DFT results

Mg15Bi in P-6m2, neutral Mg vacancy (site 4 of 5), 32-atom cell, Bi-rich / DFT (r2SCAN) / ΔE_f: 0.5 eV
Fe-Pt compound FePt₂ in No. 141 / hybrid DFT (HSE06) / average DOS within approximately ±0.4 eV of the Fermi level: 0.376 states/eV per atom / spin polarisation in the vicinity of the Fermi level: -24.36 % / maximum spin magnetic moment on a single atom: 3.582 μB
ordered Sc₀.₂Al₀.₈N in No. 8, neutral aluminum monovacancy (V_Al) (site 1 of 4), supercell of 50 atoms / DFT (r2SCAN) / average displacement of first-nearest-neighbor atoms away from the defect site: 0.249 Å / largest host-atom relaxation distance: 0.301 Å
Rb2ZnAsH in P21/m / PET-OMat-S (machine-learned potential) (remark: without LO-TO splitting) / highest Γ-point phonon frequency: 1225 1/cm
Cu₂ZnGeTe₄ in No. 121, iridium atom occupying a zinc lattice site (Ir_Zn), 1-in-5 replacement / DFT (PBEsol) / calculated gap between the highest occupied and lowest unoccupied levels: 0.000 eV
thallium gallium fluoride TlGaF₆ in No. 148, zinc atom occupying a gallium lattice site (Zn_Ga), 1-in-4 replacement / r²SCAN+D3(BJ) / substitution energy: 4.5 eV
Sc2FeAg in P4/mmm, (110) surface, 6.6 Å film / hybrid DFT (HSE06) (remark: doubtful) / work function: 3.7 eV
ordered Mg₀.₂₅Cd₀.₅Zn₀.₂₅Te in No. 8 / hybrid DFT (HSE06) / average volume per atom: 33 Å3/atom